Calculated properties

crystal & space group & functional & volume [Å³/atom] \\
\hline
LaCu$_2$Ge$_2$ & I4/mmm, #139 & LDA+U & 17.2 \\